DFT results

According to HSE06, Si<sub>Ga</sub>-N<sub>O</sub> in indium gallium zinc oxide (InGaZnO<sub>4</sub>) [P2/m] (ordered cations, ground-state configuration in each charge state) (remark: the supercell may bias an open shell's anisotropy; not checked against measurements) has a ΔE<sub>f</sub> (q = +1, E<sub>F</sub> = E<sub>VBM</sub>) at a hydrostatic volume change ΔV/V<sub>0</sub> = -1.5% of -3 meV, a ΔE<sub>f</sub> (q = +1, E<sub>F</sub> = E<sub>VBM</sub>) at a hydrostatic volume change ΔV/V<sub>0</sub> = +1.5% of -8 meV, a formation energy at -2% (001) biaxial strain relative to the unstrained crystal, charge state +1, Fermi level at the valence band maximum of -304 meV, a formation energy at +2% (001) biaxial strain relative to the unstrained crystal, charge state +1, Fermi level at the valence band maximum of 249 meV, a ΔE<sub>f</sub> (q = +1, E<sub>F</sub> = E<sub>VBM</sub>) at -1% strain under uniaxial stress along [100] of -33 meV and a ΔE<sub>f</sub> (q = +1, E<sub>F</sub> = E<sub>VBM</sub>) at +1% strain under uniaxial stress along [100] of 32 meV. At the PBEsol on HSE06 geometries level, interstitial H in monoclinic ZrO2 [P21/c] (charge 0, spin 1/2, about C1 symmetry, nucleus: Zr with 7 O at 2.08 to 2.26 Å, 3.24 Å from the atom with the most spin) (remark: hardly checked against measurements for such a metal; this charge is never the stable one; much of the isotropic part may be the PAW potential's error; the isotropic part is numerically unsure by about 3 MHz; the orbital term is left out, and may be large; the isotropic part lacks core polarization) shows a ⁹¹Zr Fermi contact term A<sub>iso</sub> of 16.4 MHz.